orthorhombic Ba7SnNb16O48 (#42), start: r²SCAN
functional: GW (G₀W₀@r2SCAN)
theoretical band gap Eg: 3.27 eV

Zr4Cu3 (I4/mmm), (107) surface
functional: r2SCAN meta-GGA
work function φ: 3.93 eV

rhombohedral Pt3B2 (10-14) surface (#167)
functional: r2SCAN meta-GGA
work function φ: 5.07 eV

hexagonal TlMo3Se3 (21-30) surface (#176)
functional: r2SCAN meta-GGA
surface energy: 0.17 J/m2

rhombohedral MnPd12Cu6 (#148)
functional: r2SCAN meta-GGA
G: 49 GPa
Young's modulus of elasticity: 135 GPa

tetragonal TiRu4Al3 (#139)
functional: r2SCAN meta-GGA
mean atomic volume: 13.6 Å³/atom

B2 YMg (Pm-3m)
functional: RPBE
remark: −2.11 eV on another face
ΔE_CO* (RPBE): -3.14 eV

orthorhombic PbZrO3 (lead zirconate) (#55), Cl interstitial defect
functional: the study of a defect (r2SCAN, against HSE06's band edges)
mid-gap defect formation energy in the most favourable chemical-potential limit: 3.37 eV
energy to form the interstitial from its elemental reservoir at a mid-gap Fermi level: 1.71 eV